Calculated properties

At the GW (G₀W₀@r²SCAN) level, MgVAsO₂F₈ [Cm] (constrained to the MgNbVO₂F₈ lattice) shows a calculated minimum direct band gap of 6.286 eV.

At the PBEsol level, SrAgLaIn [P4mm] (constrained to the SrMgLaIn lattice) shows a near-Fermi-level density of states (DOS, window half-width ≈ 0.2 eV) of 0.831 states/eV per atom, a Drude plasma energy ħω_p averaged over directions of 2.970 eV, a Drude ħω_p (ab-plane component) of 3.336 eV, a Drude plasma frequency for light polarized along c of 2.052 eV, a mean ρ0 × λ over crystal directions of 19.18 10⁻¹⁶ Ω m² and an in-plane ρλ product of 15.26 10⁻¹⁶ Ω m².

According to PBEsol, Ag3NbSe3Te [R3m] has a conduction-band effective mass of 1.12 m0.

As measured, Sr2Nb2O7 (layered perovskite, Cmc21) has a band gap of 3.9 eV. According to sX-LDA, Sr2Nb2O7 [C2/m] has a calculated minimum direct band gap of 5.592 eV.

At the PET-OMat-S (machine-learned potential) level, Y₂GeC [R-3m] shows a heat of formation of -0.52 eV per atom.

According to rigid-ion Morse (force field), Zn2SiO4 [I-42m] (remark: without LO-TO splitting) has a highest Γ-point phonon frequency of 879 cm^-1.

According to r2SCAN, HfZrLi2 [P4mm] has a volume of 21.6 Å³ per atom.

According to vdW-DF3-opt1, D022 NbPd₃ [I4/mmm] has a near-Fermi-level density of states (DOS, window half-width ≈ 0.2 eV) of 0.483 states/eV per atom and an average Fermi velocity of 4.519 10⁵ m/s.

According to PBEsol, Ag2SnPbBr6 [Cm] has a directionally averaged hole effective mass (harmonic mean) of 0.823 m0, a G_VRH of 3.49 GPa, a VRH Young's modulus of 9.76 GPa, a maximum zone-centre vibrational frequency of the computational cell of 158.5 cm^-1, a Hill-averaged Poisson ratio of 0.398 and a longitudinal sound velocity vl (polycrystalline) of 2.058 km s⁻¹.

At the PET-OMat-S (machine-learned potential) level, MgHgZn₂Te₄ [P3m1] shows a c44 of 13.77 GPa, a Hill-averaged Poisson ratio of 0.310, a longitudinal sound velocity vl (polycrystalline) of 3.258 km s⁻¹, a polycrystalline transverse sound velocity of 1.710 km s⁻¹ and a ΘD (elastic) of 178.3 K.

According to HSE06, InSbO₃ [R3m] (at p = 4.5 GPa) has a calculated bandgap energy of 4.66 eV.

At the TPSS level, double perovskite MgLa₂GeO₆ shows a calculated minimum direct band gap of 4.707 eV.

At the rVV10 level, HfZrSnC [P6₃mc] shows a volume of 18.2 Å³ per atom.

According to r²SCAN+SOC, WIr₄Al₃ [P4/mmm] has a heat of formation of -0.80 eV per atom.

At the r2SCAN level, Co₂FePd₅ [I4/mmm] shows a volume of 13.8 Å³ per atom.

At the r2SCAN level, ZrMoSe₄ [C2/m] shows a calculated bandgap energy of 0.00 eV.

According to r2SCAN, Al4TeS5 [P1] has an average bond length from S to its 2 closest atoms of 2.279 Å.

At the HSE06 level, Ga₄As₂PSb [I-4] shows a D_calc of 5.106 g/cm3, an average nearest-neighbour interatomic distance of 2.445 Å, a unit-cell parameter a of 5.742 Å, a unit-cell edge length c of 11.47 Å, an average bond length from P to its 4 closest atoms of 2.402 Å and an average bond length from As to its 4 closest atoms of 2.472 Å.

At the vdW-DF-cx level, BaNaMg₂In₂ [P-3m1] shows a near-Fermi-level density of states (DOS, window half-width ≈ 0.2 eV) of 0.710 states/eV per atom.

According to PBEsol+D3, Li₂AuH₅ [I4mm] has a volume of 8.7 Å³ per atom.

At the PBEsol level, Hf3C2N [P-3m1] (+5.4% shear strain between [0001] and [1-100]) (remark: without LO-TO splitting) shows a highest Γ-point phonon frequency of 683 cm^-1.

According to MACE-MPA-0 (machine-learned potential), Ba₂Cd₂P₂O [I4/mmm] (remark: without LO-TO splitting) has a highest Γ-point phonon frequency of 372 cm^-1.

According to HSE06, LaAl2Si2 [P-3m1] (+3% biaxial strain in the (0001) plane, other dimensions held) (remark: without LO-TO splitting) has a highest Γ-point phonon frequency of 338 cm^-1.

According to PBEsol, Pt₅Cu₄ [I4/mmm] has a near-Fermi-level density of states (DOS, window half-width ≈ 0.2 eV) of 0.942 states/eV per atom, a G_VRH of 66.46 GPa, a VRH Young's modulus of 182.0 GPa, a c11 of 363.5 GPa, a c12 of 150.2 GPa and a c13 of 198.5 GPa.